Computed values

WTaAs2Cl2 (#187) / r²SCAN+D3(BJ) / V/N: 19 Å^3/atom